{"compound": "Al₂O₃/In₀.₅Ga₀.₅As(110) interface", "system": "Ga atom (bonded to 1 F at 2.02 Å and 3 As at 2.43 to 2.50 Å; bonded to the added F; 1.4 Å into the In0.5Ga0.5As from the interface) at a Ga dangling bond (backed by three As) with added F (charge 0; 0.6 Å into the In0.5Ga0.5As from the interface) in a stack", "method": "PBEsol ΔSCF on HSE06 geometries", "remark": "atoms' shifts narrowly missed their lab check; one small model of the interface; the alloy is an ordered stand-in", "ΔEB(Ga 2p) relative to the same atom in the defect-free system [eV]": 0.73, "Ga 2p core-level shift in the initial-state approximation, with respect to the same atom in the absence of the defect [eV]": 0.49, "final-state term of ΔEB(Ga 2p) relative to the same atom in the defect-free model [eV]": 0.24}
{"compound": "Q³ α-cristobalite SiO₂(101) surface (4.9 SiOH nm⁻²)", "system": "band of the antisymmetric Hf-N stretch of N bonded to two C and Hf (mixed with the rock of CH3 bonded to N; bend of OH bonded to Hf and Si; one mode per cell) at the reacting site after the step B-O-H* + Hf(NMe2)4 → B-O-Hf(NMe2)3* + HNMe2 (earlier: BCl3 binds at O-H and loses Cl as HCl, then H2O replaces the grafted group's Cl with OH, releasing HCl (twice)), supercell cross-section 1.6 nm²", "method": "r2SCAN+rVV10", "remark": "the product may have lower forms", "mean bond distance of the stretching bonds [angstrom]": 2.035, "axial component of the bond's Cartesian interatomic force constant [eV/Å²]": 17.5, "share of the assigned vibration in the band [%]": 36}
{"compound": "reaction of adsorbed TiF₄ with adsorbed SiH₃ to adsorbed TiF₃ and adsorbed SiH₃F on Si/Ti-terminated C54-TiSi₂(131) (axes a < b < c)", "method": "rev-vdW-DF2", "remark": "this method puts whole depositions too far uphill", "reaction energy at infinite separation of the adsorbed species [eV]": 0.17}
{"compound": "molecular O₂ trapped interstitially in an amorphous In/Ga/Zn oxide, In:Ga:Zn = 1:4:1", "system": "void-adjacent site where it sits as triplet O₂ in charge state 0, one O not bonded to any metal, the other bonded to In at 2.50 Å", "method": "HSE", "remark": "a learned potential made the glass; not checked against measurements, and a related check on crystals missed; one site in one model", "(0/2−) thermodynamic transition level below the conduction band edge [eV]": 0.90, "(0/1−) thermodynamic transition level below the conduction band edge [eV]": 1.01, "(1−/2−) thermodynamic transition level below the conduction band edge [eV]": 0.80}
{"compound": "NaCl-type Zn₀.₆₇Mg₀.₃₃O with Y on 12.5% of cation sites, compensated by 6.25% cation-site vacancies", "system": "no applied stress, one SQS realization with cell contents Zn₂₃Mg₁₆Y₆O₄₈", "method": "GGA-PBEsol", "remark": "not checked against measurements", "lattice parameter a [angstrom]": 4.336}
{"compound": "amorphous ternary oxide containing indium and zinc in a mole ratio of 2 to 1", "system": "In atom (bonded to 5 O at 2.13 to 2.28 Å), quenched sample no. 6, free of defects", "method": "r²SCAN", "remark": "such values missed their lab check, which had only other elements; a learned potential made the glass", "¹¹⁵In NQCC (C_Q) [MHz]": 111, "EFG tensor asymmetry": 0.60}
{"compound": "gaseous LaCl2(OSiMe3)⁺", "system": "doublet, cation of: dichloro(trimethylsiloxo)lanthanum", "method": "ωB97X-D3(BJ)", "net atomic charge of lanthanum in the Hirshfeld scheme [e]": 1.08, "lowest Hirshfeld (stockholder) charge at any one chlorine centre [e]": -0.28, "highest Hirshfeld charge on any Cl atom [e]": -0.27, "Hirshfeld partial charge on OSiMe3 [e]": 0.47, "Hirshfeld atomic spin population of lanthanum": 0.00, "Hirshfeld ρs per Cl atom": 0.00}
{"compound": "monoclinic HfO2", "space_group": "P21/c", "system": "Ti on Hf's site next to interstitial N, charge 0, spin 1/2, about C1 symmetry, nucleus: O with 1 Ti at 2.04 Å and 2 Hf at 2.04 Å, 2.61 Å from the atom with the most spin", "method": "PBEsol on HSE06 geometries", "remark": "this charge is never the stable one; the sign means little, as η is near 1", "CQ(¹⁷O) [MHz]": -1.15}
{"compound": "hydroxylated m-ZrO₂(-111) at a bridging OH coverage of 4.5 nm⁻²", "system": "N atom (bonded to 2 C and Ti, and to Zr of the surface; N-C 1.47 Å, N-Ti 2.05 Å, N-surface Zr 2.38 Å) of intact adsorbed Ti(NMe2)4, surface coverage 0.75 nm⁻²", "method": "PBEsol ΔSCF on r2SCAN+rVV10 geometries", "remark": "its lab check passed, but had no case like this; a bond of the surface opens", "EB(N 1s) (adsorbate-free surface E_vac = 0, calibrated to one experimental line) [eV]": 402.70}
{"compound": "A-lanthana", "system": "nitrogen at the oxygen position, M_tot = 1 μ_B at q = +2, M_tot = 0 μ_B at q = +1", "method": "DD-r2SCAN + one-dimensional multiphonon theory with HSE06 coupling", "remark": "one charge is never the lowest (negative U); the host also self-traps holes; such values missed their lab check badly, and real capture can be far faster", "hole trapping cross-section at room temperature, direct multiphonon mechanism, trap charge +1 before capture [cm²]": 4.9e-21}
{"compound": "rutile SnO2", "space_group": "P42/mnm", "system": "Mn on Sn's site, charge 0, spin 3/2, about D2h symmetry, nucleus: O with 1 Mn at 1.94 Å and 2 Sn at 2.08 to 2.09 Å, 1.94 Å from the atom with the most spin, mean of 4 alike", "method": "PBEsol on HSE06 geometries", "¹⁷O Fermi contact term [MHz]": 0.19, "¹⁷O anisotropic HFCC A_aniso (A∥ = A_iso + 2A_aniso) [MHz]": 2.84, "CQ(¹⁷O) [MHz]": 6.63, "integrated spin magnetization in the atom's Voronoi volume [electrons]": 0.031}
{"compound": "titanium silicocarbide (Ti₃SiC₂)", "space_group": "P6₃/mmc", "system": "cadmium at the silicon position", "method": "RPBE on r2SCAN geometries", "remark": "not checked against measurements", "defect formation energy of dissolved Cd, chemical potentials fixed by bulk Cd and bulk Si [eV]": 1.42}
{"compound": "wurtzite gallium(III) nitride", "space_group": "P6₃mc", "system": "defect pair of phosphorus at the nitrogen position and lithium at the gallium position, charge +1, spin 1/2, about C1 symmetry, nucleus: Li with 3 N at 1.88 to 2.00 Å, 1 P at 2.28 Å and 3 Ga at 2.49 to 2.72 Å, part of the defect, 2.28 Å from the atom with the most spin", "method": "HSE", "remark": "this charge is never the stable one", "⁷Li A-tensor eigenvalue with the smallest absolute value [MHz]": 5.63, "A(⁷Li) principal value (middle in magnitude) [MHz]": 5.97, "largest-magnitude principal value of the ⁷Li hyperfine tensor [MHz]": 9.28}
{"compound": "molybdenum monocarbide (MoC)", "space_group": "P-6m2", "system": "zinc hopping between interstitial positions", "method": "r²SCAN", "QB(Zn, TS) from Bader charge analysis [e]": 0.13, "m_Zn at the TS [μB]": 0, "V_rel (saddle point) [Å3]": 15.2, "nearest zinc-carbon distance at the transition state [angstrom]": 2.04, "nearest zinc-molybdenum distance at the transition state [angstrom]": 2.25}
{"compound": "the reaction H2* → 2 H* on Rh(111) precovered with 2.5 Me-amd per nm²", "system": "1.57 nm² cell, Me-amd: N,N'-dimethylacetamidinate", "method": "rev-vdW-DF2", "remark": "not checked against measurements; it may split as it lands", "reaction energy at infinite separation of the adsorbed species [eV]": -0.66}
{"compound": "one hydrogen atom incorporated on the titanium sublattice of TiSi at 0.8 Å below the Si/Ti-terminated (210) face", "system": "axes b < c < a, H sits at the side of the vacancy, whose formation is included", "method": "RPBE on rescaled rev-vdW-DF2 geometries", "remark": "the same calculation in rev-vdW-DF2 missed its lab check on pure metals", "substitutional formation energy of H on the Ti site relative to ½ H₂(g) and bulk Ti [eV]": 2.71, "ΔE_seg (this site minus the equivalent site at 5.1 Å depth) [eV]": -0.56}